Q: What does LAK give for Sc$_2$GaAl$_3$N$_6$ [C2/m, monoclinic] (C2/m atomic arrangement with 43% mixed pairs) (remark: doubtful: it includes the strain energy of another functional's geometry)?
A: The energy per atom referenced to the C2/m-ordered phase with 57% unlike pairs is -32.04 meV per atom.